{"formula": "Nb(CO) on Si-terminated NbSi₂(101̄2)", "xc": "rev-vdW-DF2", "remark": "the surface itself rearranges", "nearest-neighbour Nb_ads–Si_surf distance [Å]": 2.52, "shortest bond from adsorbate Nb to surface Nb [Å]": 2.76, "nearest-neighbour C_ads–Si_surf distance [Å]": 1.83, "nearest-neighbour C_ads–Nb_surf distance [Å]": 2.26, "intra-adsorbate Nb–C bond length [Å]": 2.15, "intra-adsorbate Nb–O bond length [Å]": 1.97}